DFT results

| compound | space group | case | functional | remark | result |
|---|---|---|---|---|---|
| the aqueous conversion of [MoF4(H2O)2] (octahedral, triplet) to [MoF4(H2O)3] (capped octahedral, triplet) | - | balanced by liquid water | ωB97M-V/SMD//B3LYP-D4 with no outer waters | not checked against measurements; a structure keeps a stray imaginary mode | standard Gibbs energy change at 25 °C 19.7 kJ/mol |
| ionizing electron collision that splits a free LaS molecule to give S + La⁺ + 2e | - | - | CCSD(T)//ωB97X-D3(BJ) | not checked against measurements; an atom's spin-orbit lowering may be too small | reaction threshold energy from thermochemistry at 0 K 11.37 eV |
| bare CoSi2(111), ending in a Si-Co-Si trilayer | - | surface Co atom (bonded to 7 Si, and to Si of the adsorbate; 0.4 Å below the adsorbate-free surface's top heavy atom) beside reacted SiHMe3 (split into C3H9Si (on Co) and H (on Co and Si)), coverage 0.91 per nm² | r2SCAN on r2SCAN+rVV10 geometries | other products may be lower | net Bader charge of the cobalt atom in the ground state -1.07 e; Bader charge on Co in the core-hole state, including the charge of the hole -0.79 e |
| monoclinic HfO2 | P21/c | W on Hf's site, charge 0, spin 1, about C1 symmetry, nucleus: O with 1 W at 2.13 Å and 3 Hf at 2.14 to 2.25 Å, 2.13 Å from the atom with the most spin | HSE06 | - | isotropic ¹⁷O hyperfine constant A_iso -0.30 MHz; ¹⁷O anisotropic HFCC A_aniso (A∥ = A_iso + 2A_aniso) -2.62 MHz; eQV_zz/h at the ¹⁷O nucleus -1.94 MHz; EFG asymmetry parameter η 0.33; Voronoi spin population of the atom 0.057 electrons; local p-channel spin population (PAW-sphere projection) 0.013 electrons |
| clean W(110) | - | reaction nPrCOOH → C4H7O2* + H* (by C-H scission; nPrCOOH = butanoic acid), 1.13 nm² slab cell, gas phase at 10 Pa | transition-state theory on r2SCAN+rVV10 | this method missed its lab check on sticking probabilities; the adsorbed molecule has a nearly broken bond | activation energy for reaction out of the adsorbed state from the Arrhenius equation at 250 °C 0.47 eV; log10 of the prefactor of the reaction from the adsorbed state in s⁻¹ at 250 °C 13.4; log k (base 10, k in s⁻¹) for the surface reaction from the adsorbed state at 250 °C 8.8 |
| reaction 3 IrF6(g) + 35/4 SiH4(g) → Ir3Si5(s) + 15/4 SiF4(g) + 16 H2(g) + 3 HF(g) | - | - | ωB97M-V with measured sublimation enthalpies and rev-vdW-DF2's formation energy of the solid | this method missed its lab check | ΔH_rxn(298 K) -48.16 eV |
| one neon atom on suspended defect-free graphene | - | at the saddle point for passage through the sheet | r2SCAN+rVV10 | bonds of the sheet break open | harmonic frequency of the adsorbate's highest mode (frozen substrate) 672 1/cm; harmonic wavenumber ν̃ of the 2nd highest guest mode (rigid membrane) 325 1/cm; ν‡ along the reaction coordinate (sheet held fixed) 323 1/cm |
| reaction MoO2Cl2* + SiI3* → MoO2Cl* + SiClI3* on the Si-terminated tetragonal MoSi2(112) surface | - | - | rev-vdW-DF2 | this method puts whole depositions too far uphill; the surface itself rearranges; an adsorbate has partly split | ΔE_rxn (species adsorbed separately) -0.71 eV |
| clean Ru(0001) | - | reaction Ru(EtCp)2 → C14H17Ru* + H* (by C-H scission; Ru(EtCp)2 = bis(ethylcyclopentadienyl)ruthenium) at a full inhibitor layer of benzaldehyde (bound by benzaldehyde → C7H5O* + ½ H2; 2.5 per nm²), less one molecule per cell,, 1.57 nm² slab cell, gas phase at 10 Pa | transition-state theory on rev-vdW-DF2//r2SCAN+rVV10 | not checked against measurements; with estimated vibrations | activation energy for reaction out of the adsorbed state from the Arrhenius equation at 250 °C 0.42 eV; log k (base 10, k in s⁻¹) for the surface reaction from the adsorbed state at 250 °C 8.8; log10 of the backward rate constant (s⁻¹) at 250 °C 8.7; log10 of the fraction of impinging molecules that react at 250 °C -0.6 |
| ZnO | - | zinc-site magnesium, neutral defects at 1e20 cm⁻³ | HSE06 (partly with r2SCAN force constants) + T-matrix and Boltzmann transport | the same calculation in r2SCAN missed its lab check; the longest shear waves are probably too slow | mean defect scattering rate of 0.5 THz phonons 0.0054 ns⁻¹; mean defect scattering rate of 1 THz phonons 0.076 ns⁻¹ |
| ordered GeSe0.75S0.25 | P-1 | germanium-site arsenic, chemically ordered alloy, 2i lattice site, coordination shell of 1 S and 2 Se with mean radius 2.53 Å | HSE06 | this method missed its lab check | maximum stable charge state, q_max 1 e; minimum stable charge q_min -1 e |
| interstitial oxygen in amorphous indium gallium zinc oxide (In:Ga:Zn = 5:1:6) | - | site-averaged | HSE06 (relaxed in HSE06) | a learned potential made the glass; not checked against measurements, and a related check on crystals missed | E_CBM - E(0/-) 0.30 eV; E_CBM - E(-/2-) 1.14 eV; E(0/2-) - E_VBM 1.50 eV; E(0/-) - E_VBM 1.93 eV; E(-/2-) - E_VBM 1.08 eV |
| reaction of Ir(CH2CHCH2)3 vapor with 18 equiv of H2O gas yielding solid iridium, 9 equiv of CO2 gas and 51/2 equiv of H2 gas | - | - | ωB97M(2) with measured sublimation enthalpies | the same calculation in ωB97M-V missed its lab check | ΔH_rxn(298 K) 6.48 eV |
| the reactant complex of the gas-phase protolysis BCl3 + N2H4 → BCl2NHNH2 + HCl | - | singlet | ωB97M-V//ωB97X-D3(BJ) | not checked against measurements | enthalpy relative to the separated reactants at 298 K -127.1 kJ/mol |
| isolated system of one neutral selenium atom and one neutral molybdenum atom | - | pair energy minus the sum of the isolated-atom energies, lowest state found | scalar-relativistic PBE0 | not checked against measurements | interatomic potential at 1.3 Å 45.63 eV; interatomic potential at 1.4 Å 28.45 eV; interatomic potential at 1.5 Å 16.86 eV; interatomic potential at 1.6 Å 9.300 eV; interatomic potential at 1.8 Å 1.261 eV; interatomic potential at 2 Å -2.055 eV |
| clean TiN(100) | - | 1-hexyne adsorbed, cell footprint 1.16 nm² | r2SCAN+rVV10 | not checked against measurements | energy change on adsorption of the intact molecule (negative if bound) -1.17 eV |